La3Ga5O12 (Ia-3d); Meep, on r2SCAN with the gap of HSE06; wire-grid polarizer extinction ratio at 193 nm 7.7 dB; transmission of the wire grid at 193 nm 60 %
CaCuN (P42/mmc); Meep, on r2SCAN+rVV10 with the gap of HSE06; wire-grid polarizer extinction ratio at 193 nm 16.7 dB; transmission of the wire grid at 193 nm 26 %
GaAl3Sb4 (P-43m); Meep, on r2SCAN+rVV10 with the gap of HSE06; wire-grid polarizer extinction ratio at 193 nm 14.2 dB; transmission of the wire grid at 193 nm 33 %
Ba3Si6O12N2 (P-3); Meep, on r2SCAN with the gap of HSE06; wire-grid polarizer extinction ratio at 193 nm -0.1 dB; transmission of the wire grid at 193 nm 96 %
KLaSiSe4 (P21); Meep, on r2SCAN with the gap of HSE06; wire-grid polarizer extinction ratio at 193 nm 33.9 dB; transmission of the wire grid at 193 nm 24 %
La6Ga11TaO28 (C2); Meep, on r2SCAN with the gap of HSE06; wire-grid polarizer extinction ratio at 193 nm 10.2 dB; transmission of the wire grid at 193 nm 50 %
SrNiSn3 (I4mm); Meep, on r2SCAN; wire-grid polarizer extinction ratio at 193 nm 9.3 dB; transmission of the wire grid at 193 nm 26 %
orthorhombic SrNi2P2; Meep, on r2SCAN; wire-grid polarizer extinction ratio at 193 nm 20.9 dB; transmission of the wire grid at 193 nm 27 %
Pr3Ni4Si4 (Immm), gap: HSE06, wavelength: 193, period: 100, width: 30, height: 150; Meep, on r2SCAN; wire-grid polarizer extinction ratio at 193 nm 22.1 dB; transmission of the wire grid at 193 nm 30 %
YCu3O2(SeO3)2Cl (Pmmn); Meep, on r2SCAN+U with the gap of HSE06; wire-grid polarizer extinction ratio at 193 nm 12.5 dB; transmission of the wire grid at 193 nm 49 %
Th4Co3Sb8 (P-4m2); Meep, on r2SCAN+rVV10; wire-grid polarizer extinction ratio at 193 nm 19.1 dB; transmission of the wire grid at 193 nm 30 %
Sr7In3N2 (Cmmm); Meep, on r2SCAN; wire-grid polarizer extinction ratio at 193 nm 1.5 dB; transmission of the wire grid at 193 nm 14 %
Bi4InTe7 (P-3m1); Meep, on r2SCAN+rVV10; wire-grid polarizer extinction ratio at 193 nm 11.4 dB; transmission of the wire grid at 193 nm 24 %
Mn2GeS4 (Pnma); Meep, on r2SCAN with the gap of HSE06; wire-grid polarizer extinction ratio at 193 nm 34.6 dB; transmission of the wire grid at 193 nm 23 %
Gd2ZrO5 (Cmcm); Meep, on r2SCAN with the gap of HSE06; wire-grid polarizer extinction ratio at 193 nm 8.7 dB; transmission of the wire grid at 193 nm 44 %
Sc2CuSi3 (Fmmm); Meep, on r2SCAN; wire-grid polarizer extinction ratio at 193 nm 20.0 dB; transmission of the wire grid at 193 nm 34 %
Sb2Se (P-3m1); Meep, on r2SCAN+D4; wire-grid polarizer extinction ratio at 193 nm 6.1 dB; transmission of the wire grid at 193 nm 21 %
PbSb4S7 (P-3m1); Meep, on r2SCAN with the gap of HSE06; wire-grid polarizer extinction ratio at 193 nm 12.4 dB; transmission of the wire grid at 193 nm 26 %
NdRh6Sb4 (P-6m2); Meep, on r2SCAN+rVV10; wire-grid polarizer extinction ratio at 193 nm 24.3 dB; transmission of the wire grid at 193 nm 29 %
Nd3Bi2Se (P-3m1); Meep, on r2SCAN+rVV10; wire-grid polarizer extinction ratio at 193 nm 20.3 dB; transmission of the wire grid at 193 nm 30 %
Sc6FeCu5 (Immm), gap: HSE06, wavelength: 193, period: 50, width: 15, height: 150; Meep, on r2SCAN; wire-grid polarizer extinction ratio at 193 nm 36.4 dB; transmission of the wire grid at 193 nm 48 %
Ag2HgGeTe3S (Cm); Meep, on r2SCAN+rVV10 with the gap of HSE06; wire-grid polarizer extinction ratio at 193 nm 23.1 dB; transmission of the wire grid at 193 nm 29 %
MgTi2O4 (I41/a); Meep, on r2SCAN+U with the gap of HSE06; wire-grid polarizer extinction ratio at 193 nm 14.3 dB; transmission of the wire grid at 193 nm 44 %
Zr3NiH (Cmcm); Meep, on r2SCAN; wire-grid polarizer extinction ratio at 193 nm 13.9 dB; transmission of the wire grid at 193 nm 26 %